Mn6Co5Pt (Immm), neutral vacant Co site (site 2 of 3), 24-atom supercell by PBEsol => density of states within about 0.4 eV of the Fermi level 0.882 states/eV per atom, spin polarisation near the Fermi level 68.07 %, net spin moment of the cell 47.37 μB, largest spin moment on one atom 3.030 μB
CrPt2Al (P4/mmm), neutral Al on the Cr site, 32-atom supercell, referenced to the pure elements by r2SCAN => formation energy -1.40 eV
Ba3Zn2P4 (C2/m), (010) surface, 8.6 Å film by PBEsol => theoretical smallest direct gap 0.412 eV
SnGeSe3 (P-31m), free-standing 2D crystal, number of layers: 1 by vdW-DF3-opt2 => theoretical band gap 0.00 eV
Ba2Al7Ge (P-4m2), Pb atom occupying an Al lattice site (site 3 of 5), 1 of 28 replaced by r2SCAN => substitution energy 0.14 eV
Cu5Al (P-62m), (10-10) face, film 15.3 angstroms in thickness by r²SCAN+D4 => work function 4.38 eV
beta-NbPt3, Bi atom occupying a Nb lattice site (site 2 of 2), 1 of 8 replaced by r2SCAN => lattice constant a 4.932 Å, lattice constant b 5.597 Å, lattice constant c 9.383 Å, mean distance from the doped site to its 12 nearest neighbours 2.902 Å, change in volume per atom 1.624 %
Fe4NiAl5 (P4/mmm) by PBEsol (remark: without LO-TO splitting) => highest zone-center phonon 370 cm-1
RuNi4Al5 (P4/mmm), (110) face, film 8.3 angstroms in thickness by GAM => density of states within about 0.2 eV of the Fermi level 0.592 states/eV per atom
Fe2Co (I4/mmm), Mn atom occupying a Co lattice site, 1 of 9 replaced by PBEsol => density of states within about 0.4 eV of the Fermi level 0.786 states/eV per atom, spin polarisation near the Fermi level -7.33 %, largest spin moment on one atom 2.609 μB
Ba2MgAu6Si (R-3m), (11-20) surface, 6.7 Å film by HSE06 => work function 4.01 eV
Pd12AuIn3 (P4/mmm), neutral vacant Pd site (site 5 of 5), 32-atom supercell by rev-vdW-DF2 => density of states within about 0.4 eV of the Fermi level 0.796 states/eV per atom
TiCuAl2 (R-3m) by EAM (force field) => shear modulus (Hill average) 31.38 GPa, Young's modulus (Hill average) 84.01 GPa, elastic constant C11 141.5 GPa, elastic constant C12 71.72 GPa, elastic constant C13 54.11 GPa, elastic constant C33 138.9 GPa
Y2CI2 (P-3m1), free-standing 2D crystal, number of layers: 1 by optB88-vdW => theoretical band gap 0.53 eV
Pb4SnS5 (I4/m), (110) face, film 19.7 angstroms in thickness by PBEsol => ionization potential 4.01 eV
Nb10Ga6C (P-31m), Si substituting for Ga, 1 in 12 by SG4 => density of states within about 0.4 eV of the Fermi level 0.525 states/eV per atom
Al6P2AsSb3 (P3m1), Se substituting for Sb (site 1 of 3), 1 in 12 by r2SCAN => lattice constant a 4.125 Å, lattice constant c 20.34 Å, mean distance from the doped site to its 4 nearest neighbours 2.586 Å, change in volume per atom -0.923 %
WRuCu2Al6 (Amm2), (010) face, film 4.3 angstroms in thickness by HISS+SOC => work function 4.24 eV
Pd4Pt2AlIn (I4/mmm) by HSE06 => transverse speed of sound in a polycrystal 2.102 km/s, elastic Debye temperature 283.9 K
InGa7Sb8 (Pmm2), Ge atom occupying a Ga lattice site (site 1 of 5), 1 of 14 replaced by r2SCAN => lattice constant a 4.395 Å, lattice constant b 8.790 Å, lattice constant c 12.38 Å, mean distance from the doped site to its 4 nearest neighbours 2.733 Å, change in volume per atom 0.984 %
ScSb3Se6 (Cm), neutral vacant Sb site (site 1 of 3), 30-atom supercell by LDA (remark: doubtful) => net spin moment of the cell 0.010 μB, largest spin moment on one atom 0.001 μB
NiCu5Al4 (Cm), neutral vacant Cu site (next to 6 Al, 4 Cu and 2 Ni), 30-atom supercell, referenced to the pure elements by HSE06 (remark: doubtful: it includes the strain energy of another functional's geometry) => formation energy 0.89 eV
Fe3Al (Fm-3m), Pb atom occupying an Al lattice site, doped with 25% lead by PBEsol => density of states within about 0.4 eV of the Fermi level 0.927 states/eV per atom, spin polarisation near the Fermi level -29.79 %, net spin moment of the cell 23.76 μB, largest spin moment on one atom 2.532 μB
perovskite-type CdGeO3 by HSE06 => theoretical band gap 2.99 eV
Ca3Cu2O4Br2 (I4/mmm), sheet, 2 layers by HSE12s => theoretical band gap 0.00 eV
Au2Cu3InSn6 (Cm), neutral Au on the Cu site (next to 1 Cu, 1 In and 6 Sn), 36-atom supercell, referenced to the pure elements by HSE06 (remark: doubtful: it includes the strain energy of another functional's geometry) => formation energy -0.25 eV
SmCoGe (Pnma), (100) face, film 3.6 angstroms in thickness by PBEsol+SOC (remark: doubtful) => work function 3.15 eV
Co3PtPd (R3m), neutral Pd-on-Pt antisite, 35-atom cell by r2SCAN => mean outward shift of the defect site's first shell of neighbours 0.002 Å, largest shift of a host atom 0.022 Å
LiCaGaN2 (P21/c), (010) face, film 3.4 angstroms in thickness by HSE06 => ionization potential 4.58 eV
BiSbSeTe2, free-standing 2D crystal by HSE06 => theoretical widest gap near the Fermi level 1.190 eV, theoretical gap between filled and empty levels 1.190 eV
HgZnS2, slab model of the (100) surface, ca. 10 Å thick, in the ordered crystal's own setting, outermost S sites occupied by Se by HISS+SOC => ionization potential 6.58 eV
Ti3Si5C8 (Cm), Al atom occupying a Si lattice site (site 5 of 5), 1 of 10 replaced by r2SCAN => lattice constant a 21.28 Å, lattice constant b 3.183 Å, lattice constant c 5.598 Å, mean distance from the doped site to its 4 nearest neighbours 1.997 Å, change in volume per atom 0.979 %